Calculated properties

| formula | space group | case | theory | remark | result |
|---|---|---|---|---|---|
| SnGeSe4 | P2221 | 2 + 2 superlattice | PBEsol | - | absorption edge at α = 10 μm⁻¹ 1.820 eV; R at 589 nm 38.16 %; real part of the complex refractive index at 589 nm 3.729; absorption index k at 589 nm 1.325; real part of the complex refractive index at 193 nm 1.590; absorption index k at 193 nm 2.158 |
| B2 InRh | - | - | HSE06 | doubtful: it includes the strain energy of another functional's geometry | heat of formation -0.7 eV atom⁻¹ |
| In$_{2}$AsP | P4/mmm, No. 123 | superlattice with 1/1 periodicity | r2SCAN | - | DOS within ~0.4 eV of E$_{F}$ 0.485 states/eV per atom; Voigt–Reuss–Hill shear modulus 38.09 GPa; VRH Young's modulus 98.11 GPa; Hill-averaged Poisson ratio 0.288; longitudinal acoustic velocity (polycrystalline average) 4.486 km/s; speed of sound (shear waves, polycrystal) 2.448 km/s |
| L12 Co$_{3}$V | - | - | HSE06 | - | DOS within ~0.4 eV of E$_{F}$ 0.358 states/eV per atom |
| PbSnO$_{2}$ | P2$_{1}$/m, No. 11 | superlattice with 4/4 periodicity | r2SCAN+D3(BJ) | - | average bond length from Sn to its 4 closest atoms 2.211 Å; average bond length from Pb to its 4 closest atoms 2.335 Å |
| Cr$_{4}$TiHf | F$\bar{4}$3m, No. 216 | superlattice with 1/1 periodicity | HISS | - | incompressibility 233 GPa |
| Sc2Ni8ZnAu | P-4m2 | 2 + 2 superlattice | SevenNet-0 (machine-learned potential) | - | volume 13 A^3/atom |
| GaInAg$_{4}$ | C2/m, No. 12 | superlattice with 2/2 periodicity | r2SCAN | doubtful: the k-mesh, or the interpolation on it, may be too coarse | DOS within ~0.4 eV of E$_{F}$ 0.279 states/eV per atom |
| HgAsP | I2$_{1}$2$_{1}$2$_{1}$, No. 24 | - | HSE06 | - | theoretical bandgap energy 0.0 eV |
| Mg$_{2}$PN$_{3}$ | Cmc2$_{1}$, No. 36 | - | RS-DDH | - | absorption edge at α = 10 μm⁻¹ 6.992 eV; R at 589 nm 9.871 %; real part of the complex refractive index at 589 nm 1.916; absorption index k at 589 nm 0.000; real part of the complex refractive index at 193 nm 2.327; absorption index k at 193 nm 0.002 |
| L10 IrTa | - | - | RPA@r2SCAN | - | heat of formation -0.6 eV atom⁻¹ |
| LuLaBaO$_{2}$ | P4/mmm, No. 123 | superlattice with 1/1 periodicity | SOGGA | - | theoretical bandgap energy 0.0 eV |
| Zn$_{4}$Cu$_{2}$La$_{2}$SiGe | Pmm2, No. 25 | superlattice with 1/1 periodicity | r2SCAN | - | DOS within ~0.4 eV of E$_{F}$ 0.352 states/eV per atom |
| Pd2Pt2CoNi | P21/m | 2 + 2 superlattice | PBEsol | - | heat of formation 0.0 eV atom⁻¹ |
| HgZnCdMgSe$_{4}$ | Pmm2, No. 25 | superlattice with 1/1 periodicity | vdW-DF-C09 | doubtful: it includes the strain energy of another functional's geometry | heat of formation -0.6 eV atom⁻¹ |
| InCuYTbC | Pmm2, No. 25 | superlattice with 2/2 periodicity | r2SCAN | - | magnetic moment 1.2 μ_B/atom |